Calculated properties

crystal  symmetry  system  functional  remark  result
one Ni atom adsorbed on 4% biaxially tensile-strained free-standing pristine monolayer h-BN  -  -  HSE06+rVV10 on r²SCAN+rVV10 geometries  not checked against measurements  penetration barrier through the sheet from the landing site 3.79 eV
a Si dangling bond (backed by two Si and one O) near the interface of HfO2 on Si(001)  -  0.4 Å into the Si from interface 1, the upper (001) face of Si against HfO2, total charge 0, reaction: Si• + HF → Si-F + H  RPBE  one path at one site in one model; the released atom ends up bonded, not free; an end point may not be fully relaxed; not checked against measurements  relative energy of the final state (zero: separated neutral dangling bond and HF gas molecule) -0.54 eV; reaction energy for infinitely separated reactants and products 0.18 eV
am-In2O3  -  O atom (neighbours In at 2.11 Å (which has 5 O), In at 2.11 Å (5 O), In at 2.15 Å (5 O), In at 2.30 Å (5 O)), defect-free quenched configuration #3  DFT (r2SCAN)  not checked against measurements; a learned potential made the glass  initial-state O 1s core-level binding energy shift relative to the O average in the defect-free film 0.70 eV
Si(100)-2×1:H, with a single H on every dimer atom  -  reaction Si-H* + Ru(C6H6)(chd) → Si-Ru(C6H6)(chd·H)* (Ru(C6H6)(chd) = (benzene)(1,3-cyclohexadiene)ruthenium), slab cell with a surface area of 1.18 nm²  r²SCAN+rVV10  not checked against measurements  energy of the adsorbed products relative to the separated reactants -0.64 eV
bare copper(111)  -  reaction Hf(NEtMe)4 → Hf(NEtMe)3* + NEtMe* (Hf(NEtMe)4 = tetrakis(ethylmethylamido)hafnium) at a full inhibitor layer of 3-hexyne (bound by hexyne → C6H9* + ½ H2; 2.7 per nm²), supercell area 1.48 nm², p_gas = 10 Pa  transition-state theory on r²SCAN+rVV10  not checked against measurements; an unconfirmed saddle; the product can fall back, so it assumes a further step that takes 1 s; with estimated vibrations  log10 of the site-normalized net reaction rate in s⁻¹ at 150 °C, with competing channels neglected -30.6; log10 of the site-normalized net reaction rate in s⁻¹ at 250 °C, with competing channels neglected -27.4; log10 of the site-normalized net reaction rate in s⁻¹ at 350 °C, with competing channels neglected -25.6
hydroxylated m-HfO2(-111) with terminal and bridging OH coverages of 2.3 and 2.3 nm⁻²  -  C atom (bonded to 3 F and C) of intact adsorbed CF3COOH, surface concentration Γ = 0.76 nm⁻²  r²SCAN ΔSCF on r²SCAN+rVV10 geometries  not checked against measurements; at best metastable, as a reacted form is lower; a bond of the surface opens  chemical shift ΔEb of the carbon 1s binding energy relative to carbon bonded to 3 fluorine atoms and to carbon in CF3COOH vapour -2.29 eV; C 1s chemical shift in the initial-state approximation, referenced to carbon bonded to 3 F and one C in the free CF3COOH molecule -0.93 eV; C 1s BE shift due to final-state effects (ref. C bound to 3 F and C in CF3COOH vapour) -1.36 eV
cyclo[CH(SiH3)CHCHCHCH] adsorbed on Si-terminated C49-TiSi2(021) (axes a < c < b)  -  -  detailed balance with unit sticking on optB88-vdW//rev-vdW-DF2  the same calculation in rev-vdW-DF2 missed its lab check on binding energies  desorption rate constant at 200 °C, log10(k/s⁻¹) 4.6; desorption rate constant at 300 °C, log10(k/s⁻¹) 7.5; desorption rate constant at 400 °C, log10(k/s⁻¹) 9.4
second intermediate in the aqueous cleavage of the Si-N bond of Si(OSiH3)2(NH2)-NHSiH3 (a cluster model of silicon oxynitride) by HF2⁻  -  3 further explicit waters, etchant at 1 mol/L, associative path; at this point: adduct  ωB97M-V/SMD//B3LYP-D4  -  Wiberg bond order (WBO) of the silicon–nitrogen bond to the leaving group 0.62; intrinsic atomic orbital partial charge on the central silicon atom 1.82 e; IAO-derived partial atomic charge on the N being displaced -1.18 e
InGaZnO4 (amorphous, low density, 5.24 g/cm³)  -  Zn atom (bonded to 4 O at 1.89 to 2.18 Å), defect-free quenched configuration #3  r²SCAN with semicore states  such values missed their lab check; a learned potential made the glass  C_Q(⁶⁷Zn) 29.2 MHz
V_O containing one H in a-Ga2O3  -  mean over sites, EF = E_CBM, vs. ½O2 and ½H2  HISS  a learned potential made the glass; not checked against measurements  E_form, charge state +1 4.92 eV; E_form, charge state -1 4.28 eV
the gas-phase dissociative electron attachment e⁻ + PCl2(NEtMe) → PCl2⁻ + NEtMe  -  -  PBE0-D3(BJ)//ωB97X-D3(BJ)  not checked against measurements  thermochemical threshold at 0 K 1.46 eV
tetragonal SrCu2Si2  I4/mmm, no. 139  -  DFT (r2SCAN)  not checked against measurements  ρλ along the a axis at constant λ 13.9 ×10⁻¹⁶ Ω m²; ρ₀λ product along c (constant mean free path approximation) 10.3 ×10⁻¹⁶ Ω m²; ρλ averaged over directions at constant λ 12.5 ×10⁻¹⁶ Ω m²
gaseous GeMe2Et⁺  -  singlet, cation of: ethyldimethylgermanium  ωB97X-D3(BJ)  -  Hirshfeld atomic charge of Ge 0.71 e; Hirshfeld fragment charge per coordinated methyl group 0.08 e; q_Hirshfeld(Et) 0.12 e
reaction CH3CH2CH2C* → CH3CH2CHC* + H* on Si-terminated ZrSi2(021) (axes c < a < b)  -  -  rev-vdW-DF2  this method missed its lab check  activation energy from the adsorbed reactant 0.74 eV
reaction Ru(C6H6)(chd)(g) → Ru(s) + chd(g) + C6H6(g)  -  chd: 1,3-cyclohexadiene  r²SCAN+rVV10//rev-vdW-DF2  this method missed its lab check, putting depositions too far uphill  ΔE_rxn (electronic) -0.75 eV; ΔrG at 200 °C, pi = 1 bar for every gas -1.55 eV; ΔrG at 300 °C, pi = 1 bar for every gas -1.71 eV; ΔrG at 400 °C, pi = 1 bar for every gas -1.86 eV
CH2C(CH)O on the (111) surface of iridium  -  -  rev-vdW-DF2  -  Bader charge on the adsorbate (net) -0.36 e; ΔWF on adsorption, 1.03 nm² per adsorbate 0.29 eV; highest harmonic wavenumber of the adsorbate 3005 cm^-1